Simulation summary

At the CCSD(T)//ωB97X-D3(BJ) level, the gas-phase dissociative ionization e⁻ + MoMeF3 → MoF3⁺ + CH3 + 2 e⁻ (remark: not checked against measurements) shows a thermochemical threshold energy at 0 K of 11.80 eV.

At the r2SCAN-D4//ωB97X-D3(BJ) level, the gas-phase dissociative ionization e⁻ + MoMeF → MoF + CH3⁺ + 2 e⁻ (remark: not checked against measurements) shows a thermochemical threshold energy at 0 K of 12.46 eV.

At the r2SCAN-D4//ωB97X-D3(BJ) level, the gas-phase dissociative ionization e⁻ + GaMe2(CF3) → GaMe(CF3)⁺ + CH3 + 2 e⁻ (remark: not checked against measurements) shows a thermochemical threshold energy at 0 K of 10.06 eV.

At the ωB97M-V//ωB97X-D3(BJ) level, O⁻ production by DEA to gas-phase NbO2F with NbOF as the neutral fragment (remark: not checked against measurements) shows a thermochemical threshold energy at 0 K of 5.21 eV.

According to B2GP-PLYP-D3(BJ)//ωB97X-D3(BJ), the gas-phase dissociative ionization e⁻ + CH2NHMe → CH2=NH + CH3⁺ + 2 e⁻ (parent molecule: methylaminomethyl radical) (remark: not checked against measurements) has a thermochemical threshold energy at 0 K of 10.60 eV.

According to PBE0-D3(BJ)//ωB97X-D3(BJ), Cl⁻ production by DEA to gas-phase CrOCl2 with CrOCl as the neutral fragment (remark: not checked against measurements) has a thermochemical threshold energy at 0 K of 0.06 eV.

According to PBE0-D3(BJ)//ωB97X-D3(BJ), neutral loss of NH3 on electron ionization of gaseous AlCl(NH3) (products: AlCl⁺ + NH3 + 2 e⁻) (remark: not checked against measurements) has a thermochemical threshold energy at 0 K of 9.64 eV.

According to B2GP-PLYP-D3(BJ)//ωB97X-D3(BJ), the gas-phase dissociative ionization e⁻ + CF2=CFCH=CH2 → CH2CHCFCF + F⁺ + 2 e⁻ (parent molecule: 1,1,2-trifluoro-1,3-butadiene) (remark: this method's mean absolute error is over its lab check's limit) has a thermochemical threshold energy at 0 K of 22.85 eV.

According to B2GP-PLYP-D3(BJ)//ωB97X-D3(BJ), the gas-phase ion-pair formation e⁻ + CoCp(CO)(N2) → Co(CO)(N2)⁺ + Cp⁻ + e⁻ (remark: not checked against measurements; a ground state's spin is unsure) has a thermochemical threshold energy at 0 K of 8.79 eV.

At the ωB97M-V//ωB97X-D3(BJ) level, H⁻ production by DEA to gas-phase CHFBr with CFBr as the neutral fragment (remark: not checked against measurements) shows a thermochemical threshold energy at 0 K of 2.43 eV.

At the PBE0-D3(BJ)//ωB97X-D3(BJ) level, the gas-phase dissociative ionization e⁻ + TeCl(NMe2) → TeCl⁺ + NMe2 + 2 e⁻ (remark: not checked against measurements) shows a thermochemical threshold energy at 0 K of 10.73 eV.

At the ωB97M-V//ωB97X-D3(BJ) level, the gas-phase dissociative ionization e⁻ + SnMeBr3 → SnMeBr2 + Br⁺ + 2 e⁻ (remark: not checked against measurements) shows a thermochemical threshold energy at 0 K of 14.84 eV.

According to CCSD(T)//ωB97X-D3(BJ), neutral loss of CO on electron ionization of gaseous BH2(CO) (products: BH2⁺ + CO + 2 e⁻) (remark: not checked against measurements) has a thermochemical threshold energy at 0 K of 10.30 eV.

At the r2SCAN-D4//ωB97X-D3(BJ) level, the gas-phase dissociative electron attachment e⁻ + MnH2 → MnH + H⁻ (remark: not checked against measurements; a ground state's spin is unsure) shows a thermochemical threshold energy at 0 K of 2.24 eV.

At the B2GP-PLYP-D3(BJ)//ωB97X-D3(BJ) level, the gas-phase dissociative electron attachment e⁻ + MoO(OMe) → Mo(OMe)⁻ + O (remark: not checked against measurements) shows a thermochemical threshold energy at 0 K of 6.34 eV.

According to PBE0-D3(BJ)//ωB97X-D3(BJ), the gas-phase dissociative electron attachment e⁻ + ZnEt(tBu) → Zn(tBu) + C2H5⁻ (remark: not checked against measurements) has a thermochemical threshold energy at 0 K of 2.92 eV.

At the PBE0-D3(BJ)//ωB97X-D3(BJ) level, the gas-phase dissociative ionization e⁻ + NHiPr → MeCH=NH⁺ + CH3 + 2 e⁻ (parent molecule: isopropylaminyl radical) (remark: not checked against measurements) shows a thermochemical threshold energy at 0 K of 10.07 eV.

According to CCSD(T)//ωB97X-D3(BJ), the gas-phase ion-pair formation e⁻ + Hf(NH2)2(NMe2) → Hf(NH2)(NMe2)⁺ + NH2⁻ + e⁻ (remark: not checked against measurements) has a thermochemical threshold energy at 0 K of 9.65 eV.

According to B2GP-PLYP-D3(BJ)//ωB97X-D3(BJ), the polar dissociation of an isolated OsOCl3 molecule to OsOCl2⁺ and Cl⁻ by electron impact (remark: not checked against measurements) has a thermochemical threshold energy at 0 K of 8.13 eV.

According to PBE0-D3(BJ)//ωB97X-D3(BJ), e + IrCl2(OH) → Cl + IrCl(OH)+ + 2e (dissociative ionization, gas phase) (remark: not checked against measurements; includes a large, rough spin-orbit shift; a ground state's spin is unsure) has a thermochemical threshold energy at 0 K of 12.15 eV.

At the ωB97M-V//ωB97X-D3(BJ) level, the gas-phase dissociative electron attachment e⁻ + GeCl2(SMe2) → GeCl(SMe2) + Cl⁻ (remark: not checked against measurements) shows a thermochemical threshold energy at 0 K of 0.47 eV.

At the B2GP-PLYP-D3(BJ)//ωB97X-D3(BJ) level, the gas-phase electron-impact dissociative ionization MoCl4(NH2) + e⁻ → NH2⁺ + MoCl4 + 2e⁻ (remark: not checked against measurements) shows a thermochemical threshold energy at 0 K of 13.38 eV.

According to PBE0-D3(BJ)//ωB97X-D3(BJ), the gas-phase dissociative ionization e⁻ + dmamp → (CH3)2NCH2C(CH3)2⁺ (rearranged) + O + 2 e⁻ (parent molecule: 1-dimethylamino-2-methyl-2-propoxyl radical) (remark: not checked against measurements) has a thermochemical threshold energy at 0 K of 9.44 eV.

At the PBE0-D3(BJ)//ωB97X-D3(BJ) level, the gas-phase dissociative electron attachment e⁻ + InMe(OH)2 → In(OH)2 + CH3⁻ (remark: not checked against measurements) shows a thermochemical threshold energy at 0 K of 2.61 eV.